Calculated properties

r²SCAN+rVV10 predicts that S2Te2TiW (space group P-6m2, #187) (under uniaxial strain of +1% in the [11-20] direction) has a net magnetic moment of 0.0 μB/atom.

DFT (PBEsol) gives CuAgCoBr4 (space group I-4) a net magnetic moment of 0.4 μB/atom.

mTASK predicts that FeGa (space group Pm-3m, #221) has a net magnetic moment of 1.3 μB/atom.

rev-vdW-DF2 predicts that CdCo2Pt8Zn (space group I4/mmm, #139) has a net magnetic moment of 0.4 μB/atom.

HISS gives RuGe (space group P6/mmm) (on the lattice of FeGe) a net magnetic moment of 0.6 μB/atom.

HISS predicts that CaMn2P2 (space group P-3m1, #164) has a net magnetic moment of 2.0 μB/atom.

HSE06 hybrid DFT predicts that Au2CuFe (space group P4/mmm, #123) has a net magnetic moment of 0.8 μB/atom.

HSE06 hybrid DFT gives HfVTi2S8 (space group P3m1) a net magnetic moment of 0.1 μB/atom.

optB88-vdW predicts that LaNiO3 (space group R-3c, #167) has a net magnetic moment of 0.1 μB/atom.

DFT-LDA predicts that LuMnNO (space group P4/mmm, #123) (remark: not the ground state) has a net magnetic moment of 1.1 μB/atom.

TASK gives La2Mn2O3Se2 (space group I4/mmm) a net magnetic moment of 0.0 μB/atom.

MS-PBEl gives NiAs-type CrTe a net magnetic moment of 2.0 μB/atom. When it is measured, the saturation moment per atom is 1.25 μB.